Calculations on ScCuIn [P-62m] with r2SCAN yield a distance between the nearest copper and indium atoms of 2.65 angstrom and a distance between the nearest scandium and copper atoms of 2.86 angstrom.
With r²SCAN+rVV10, we obtain for SrGaAs [Pnma] a real part ε<sub>1</sub> of the complex permittivity for 633 nm light of 15 and a dielectric loss factor ε″ at 633 nm wavelength of 13.